beta-Ge3N4, Ni_Ge, 4.17% Ni by LDA → net magnetic moment of the simulation cell (spin only) 4 Bohr magnetons, maximum site-projected spin moment 1.678 Bohr magnetons
β1-K2UF6, Ca_K, 25% Ca by r2SCAN → net magnetic moment of the simulation cell (spin only) 5 Bohr magnetons, maximum site-projected spin moment 2.154 Bohr magnetons
GaAl3N4 in I-42m, neutral Al vacancy (site 1 of 2), 40-atom cell by PBEsol+SOC → net magnetic moment of the simulation cell (spin only) 2.999 Bohr magnetons, maximum site-projected spin moment 0.422 Bohr magnetons, magnitude of the largest atomic orbital magnetic moment 0.000 Bohr magnetons
CoGeTe in Pbca, Te_Co⁰, 24-atom cell by PBEsol (remark: doubtful) → net magnetic moment of the simulation cell (spin only) 0.223 Bohr magnetons, maximum site-projected spin moment 0.049 Bohr magnetons
Ba3MnSn2O9 in P-3m1, Nb substituting for Sn, 1 in 4 by PBEsol → net magnetic moment of the simulation cell (spin only) 7 Bohr magnetons, maximum site-projected spin moment 2.960 Bohr magnetons
MnNi14Sn in P4/mmm, V_Ni⁰ (site 5 of 5), 32-atom cell by HSE06 (remark: doubtful: the cells may be in different spin or electronic states, so their differences needn't come from the stated change) → net magnetic moment of the simulation cell (spin only) 27.27 Bohr magnetons, maximum site-projected spin moment 3.984 Bohr magnetons
ZnAl2O4 spinel in Fd-3m, Re substituting for Zn, 1 in 8 by mTASK → net magnetic moment of the simulation cell (spin only) 5 Bohr magnetons, maximum site-projected spin moment 4.257 Bohr magnetons
BaSr3O4 in Pm-3m, As substituting for O (next to 6 Sr), 1 in 16 by r2SCAN+D4 → net magnetic moment of the simulation cell (spin only) 1 Bohr magnetons
zircon-type YVO4, Cr_Y, 1 in 8 by r2SCAN → net magnetic moment of the simulation cell (spin only) 3 Bohr magnetons, maximum site-projected spin moment 2.593 Bohr magnetons
CaSnO3 in Pnma, Na_Ca, 1 in 8 by PBEsol → net magnetic moment of the simulation cell (spin only) 0.965 Bohr magnetons, maximum site-projected spin moment 0.120 Bohr magnetons
Rb5NaO2Te in P4/mmm, neutral Rb vacancy (12-fold site), 36-atom cell by PBEsol (remark: doubtful) → net magnetic moment of the simulation cell (spin only) 1 Bohr magnetons
Ca2LaRuO6 in Pc, N_O (site 4 of 6), 1 in 24 by r2SCAN+D3(BJ) (remark: not the ground state) → net magnetic moment of the simulation cell (spin only) 9 Bohr magnetons, maximum site-projected spin moment 1.786 Bohr magnetons
Rb2ScInCl6 in R-3, H_i⁰, 30-atom cell by PBEsol → net magnetic moment of the simulation cell (spin only) 1 Bohr magnetons
YScO3 in R3, V_Sc⁰ (site 2 of 2), 30-atom cell by LDA → net magnetic moment of the simulation cell (spin only) 3 Bohr magnetons, maximum site-projected spin moment 0.683 Bohr magnetons
3R-YCuO2, Si_O, 1 in 14 by PBEsol+U → net magnetic moment of the simulation cell (spin only) 2 Bohr magnetons, maximum site-projected spin moment 0.937 Bohr magnetons
LuF3 in Pm-3m, Li_i⁰, 32-atom cell by r2SCAN → net magnetic moment of the simulation cell (spin only) 1 Bohr magnetons, maximum site-projected spin moment 0.021 Bohr magnetons
Ba3SrNb2O9 in P-3m1, Cr substituting for Nb, 1 in 4 by PBEsol+SOC → net magnetic moment of the simulation cell (spin only) 1.002 Bohr magnetons, maximum site-projected spin moment 0.939 Bohr magnetons, magnitude of the largest atomic orbital magnetic moment 0.017 Bohr magnetons
Hf3Ni4As4 in Fmm2, V_Hf⁰ (site 1 of 2), 33-atom cell by PBEsol+U → net magnetic moment of the simulation cell (spin only) 3.918 Bohr magnetons, maximum site-projected spin moment 0.958 Bohr magnetons
Y2Sc3AlN6 in C2, V_Al⁰, 48-atom cell by PBEsol (remark: doubtful: the moment doesn't fit the electron count, so bands are partly filled on this k-mesh) → net magnetic moment of the simulation cell (spin only) 0.826 Bohr magnetons, maximum site-projected spin moment 0.165 Bohr magnetons
θ-MnN in I4/mmm, Mn-site vanadium, 1 in 16 by r2SCAN (remark: doubtful) → net magnetic moment of the simulation cell (spin only) 2.004 Bohr magnetons
K4ZnSb2 in R-3m, Ag substituting for Zn, 1 in 4 by MVS → net magnetic moment of the simulation cell (spin only) 0.997 Bohr magnetons, maximum site-projected spin moment 0.139 Bohr magnetons
chalcopyrite ZnSiAs2, Mn_Si, 1 in 10 by r2SCAN → net magnetic moment of the simulation cell (spin only) 3 Bohr magnetons, maximum site-projected spin moment 3.730 Bohr magnetons
In2AlP3 in C222, V_P⁰ (next to 1 Al and 3 In), 24-atom cell by SCAN+rVV10 (remark: doubtful: the moment doesn't fit the electron count, so bands are partly filled on this k-mesh) → net magnetic moment of the simulation cell (spin only) 0.778 Bohr magnetons, maximum site-projected spin moment 0.092 Bohr magnetons
BiNbO4 in P-1, Pt substituting for Bi (7-fold site), 12.5% Pt by r2SCAN → net magnetic moment of the simulation cell (spin only) 1 Bohr magnetons, maximum site-projected spin moment 0.457 Bohr magnetons
HfVO4 in C2/m, P_O (site 1 of 4), 1 in 24 by r2SCAN → net magnetic moment of the simulation cell (spin only) 5 Bohr magnetons, maximum site-projected spin moment 0.803 Bohr magnetons
YbRh2 in Fd-3m, neutral Rh-on-Yb antisite, 24-atom cell by HSE06 (remark: doubtful) → net magnetic moment of the simulation cell (spin only) 5.714 Bohr magnetons
A-type Gd2O3, Ru_Gd, 1 in 12 by r2SCAN+SOC (remark: doubtful) → net magnetic moment of the simulation cell (spin only) 77.67 Bohr magnetons, maximum site-projected spin moment 6.735 Bohr magnetons, magnitude of the largest atomic orbital magnetic moment 0.317 Bohr magnetons
chalcopyrite CuGaS2 in I-42d, Bi substituting for S, 1 in 16 by TASK → net magnetic moment of the simulation cell (spin only) 1 Bohr magnetons, maximum site-projected spin moment 0.219 Bohr magnetons
Na2H4AlO4Cl in P4/nmm, V_Cl⁰, 48-atom cell by PBEsol → net magnetic moment of the simulation cell (spin only) 1 Bohr magnetons, maximum site-projected spin moment 0.018 Bohr magnetons
geikielite (MgTiO3) in R-3, Te_Mg, 1 in 8 by LDA → net magnetic moment of the simulation cell (spin only) 1.993 Bohr magnetons, maximum site-projected spin moment 0.290 Bohr magnetons
ordered ZnS0.5Se0.5 in Pmc2_1, V_Zn⁰ (site 1 of 4), 32-atom cell by r2SCAN+D4 (remark: doubtful: the moment doesn't fit the electron count, so bands are partly filled on this k-mesh) → net magnetic moment of the simulation cell (spin only) 1.362 Bohr magnetons, maximum site-projected spin moment 0.224 Bohr magnetons
Mg4AlNbO8 in F-43m, neutral Al vacancy, 56-atom cell by r2SCAN → net magnetic moment of the simulation cell (spin only) 3 Bohr magnetons, maximum site-projected spin moment 0.607 Bohr magnetons